1. MgAgS2O6 (C2/m): rMS-RPBEl density of electronic states g(E) within roughly 0.4 eV on either side of the Fermi level 0.264 states/eV per atom
2. Mg2CoZn3 (R-3m): r²SCAN+rVV10 density of electronic states g(E) within roughly 0.4 eV on either side of the Fermi level 0.439 states/eV per atom
3. La2RuPtSi6 (Amm2): HSE06 density of electronic states g(E) within roughly 0.4 eV on either side of the Fermi level 0.261 states/eV per atom, shear modulus (VRH average) 72.47 GPa, isotropic Young's modulus in the Voigt–Reuss–Hill (VRH) scheme 182.8 GPa, highest phonon frequency at q = 0 for the cell used in the calculation 423.5 cm⁻¹, Poisson's ratio νH in the Hill approximation 0.261, longitudinal sound speed in the polycrystalline material 5.725 km s⁻¹
4. Ag3Cd2BiO6 (C2/m), -3% (010) biaxial strain: AM05 density of electronic states g(E) within roughly 0.4 eV on either side of the Fermi level 0.215 states/eV per atom
5. CaNiC (P42/mmc): HSE06 density of electronic states g(E) within roughly 0.4 eV on either side of the Fermi level 0.295 states/eV per atom
6. Ba2Zr2AsP (Imma): PBEsol density of electronic states g(E) within roughly 0.4 eV on either side of the Fermi level 0.845 states/eV per atom
7. Hg3Ga3Sb2AsTe3 (Cm): optB88-vdW density of electronic states g(E) within roughly 0.4 eV on either side of the Fermi level 0.072 states/eV per atom
8. Y10PN (P2/m): AM05 density of electronic states g(E) within roughly 0.4 eV on either side of the Fermi level 1.194 states/eV per atom
9. LaYRu2Ge2Si4 (Amm2): r2SCAN density of electronic states g(E) within roughly 0.4 eV on either side of the Fermi level 0.351 states/eV per atom, highest phonon frequency at q = 0 for the cell used in the calculation 432.1 cm⁻¹, E_mix (ref. LaRuGeSi2 and YRuGeSi2, both I4mm) 3.583 meV atom⁻¹
10. Y3PdLiAg (I4/mmm): r2SCAN density of electronic states g(E) within roughly 0.4 eV on either side of the Fermi level 0.730 states/eV per atom, highest phonon frequency at q = 0 for the cell used in the calculation 333.0 cm⁻¹, E_mix (ref. Y3PdAg2 and Y3PdLi2, both P4/mmm) -19.95 meV atom⁻¹
11. Cd5Sn3Se8 (R-3m), +1.5% (0001) biaxial strain: HSE06 density of electronic states g(E) within roughly 0.4 eV on either side of the Fermi level 0.121 states/eV per atom, strain-induced change in total energy 3.213 meV atom⁻¹, average in-plane stress (tensile positive) 1.376 GPa
12. ZrTa2PdZn2 (I4mm): r²SCAN+D3(BJ)-ATM density of electronic states g(E) within roughly 0.4 eV on either side of the Fermi level 0.780 states/eV per atom
13. WAlS4 (C2/m): rev-vdW-DF2 density of electronic states g(E) within roughly 0.4 eV on either side of the Fermi level 0.180 states/eV per atom
14. Ti2ZrVGe2 (P-4m2): HSE06 density of electronic states g(E) within roughly 0.4 eV on either side of the Fermi level 0.616 states/eV per atom, highest phonon frequency at q = 0 for the cell used in the calculation 349.1 cm⁻¹, E_mix (ref. TiVGe and TiZrGe, both P4/nmm) 44.73 meV atom⁻¹
15. V2H (I41/amd): SG4 density of electronic states g(E) within roughly 0.4 eV on either side of the Fermi level 0.720 states/eV per atom
16. MgZnLa4N4 (Cmmm): rev-vdW-DF2 density of electronic states g(E) within roughly 0.4 eV on either side of the Fermi level 0.340 states/eV per atom
17. Mg2Y6Ga3Si (I4mm): PBEsol density of electronic states g(E) within roughly 0.4 eV on either side of the Fermi level 0.672 states/eV per atom
18. NaLi2Se8S (Imm2): r2SCAN density of electronic states g(E) within roughly 0.4 eV on either side of the Fermi level 0.280 states/eV per atom, highest phonon frequency at q = 0 for the cell used in the calculation 407.5 cm⁻¹
19. AgAuGe2Se2S4 (Cm): r²SCAN+D3(BJ) density of electronic states g(E) within roughly 0.4 eV on either side of the Fermi level 0.398 states/eV per atom, shear modulus (VRH average) 11.45 GPa, isotropic Young's modulus in the Voigt–Reuss–Hill (VRH) scheme 29.65 GPa, highest phonon frequency at q = 0 for the cell used in the calculation 428.2 cm⁻¹, Poisson's ratio νH in the Hill approximation 0.295
20. MgHfZrIn (P2/m): PBEsol density of electronic states g(E) within roughly 0.4 eV on either side of the Fermi level 0.813 states/eV per atom, highest phonon frequency at q = 0 for the cell used in the calculation 272.2 cm⁻¹, E_mix (ref. MgZr2In and MgHf2In, both P4/mmm) -3.366 meV atom⁻¹
21. A15 Nb3Pt (Pm-3n): LDA density of electronic states g(E) within roughly 0.4 eV on either side of the Fermi level 1.073 states/eV per atom
22. ZrV5Ga2N2 (Amm2): r2SCAN density of electronic states g(E) within roughly 0.4 eV on either side of the Fermi level 0.745 states/eV per atom, highest phonon frequency at q = 0 for the cell used in the calculation 612.6 cm⁻¹, E_mix (ref. Zr3GaN and V3GaN, both Cmcm) 58.02 meV atom⁻¹
23. La4Ga3Si5 (Cm): WC density of electronic states g(E) within roughly 0.4 eV on either side of the Fermi level 0.453 states/eV per atom
24. MgZn (Cmmm): PBEsol density of electronic states g(E) within roughly 0.4 eV on either side of the Fermi level 0.312 states/eV per atom, intraband plasma frequency ωp (isotropic average) 7.991 eV, bulk resistivity × MFP, directional mean 8.973 10⁻¹⁶ Ω m²
25. B2 NiAl (Pm-3m): PBEsol density of electronic states g(E) within roughly 0.4 eV on either side of the Fermi level 0.440 states/eV per atom
26. LaZnAl (Imm2): LDA density of electronic states g(E) within roughly 0.4 eV on either side of the Fermi level 0.640 states/eV per atom
27. Ir4Pd2InGa5 (I4/mmm): r2SCAN density of electronic states g(E) within roughly 0.4 eV on either side of the Fermi level 0.259 states/eV per atom, highest phonon frequency at q = 0 for the cell used in the calculation 223.6 cm⁻¹, E_mix (ref. Ir2PdGa3 and Ir2PdIn3, both P4/mmm) 30.33 meV atom⁻¹
28. Mg3Pb4S7 (R-3m), uniaxial strain ∥ [0001]: +2.25%: optB86b-vdW density of electronic states g(E) within roughly 0.4 eV on either side of the Fermi level 0.051 states/eV per atom
29. Co3InN (Pm-3m): HSE06 density of electronic states g(E) within roughly 0.4 eV on either side of the Fermi level 0.216 states/eV per atom, spin polarization ratio near the Fermi energy -45.24 %, maximum site-projected spin moment 1.194 Bohr magnetons
30. Cs4Bi3SbN4 (Cm): TM density of electronic states g(E) within roughly 0.4 eV on either side of the Fermi level 0.601 states/eV per atom
31. NbTe (P-6m2): HSE12 density of electronic states g(E) within roughly 0.4 eV on either side of the Fermi level 0.496 states/eV per atom
32. ZrTaC2 (P4mm), in the TiTaC2 lattice: BEEF-vdW density of electronic states g(E) within roughly 0.4 eV on either side of the Fermi level 0.256 states/eV per atom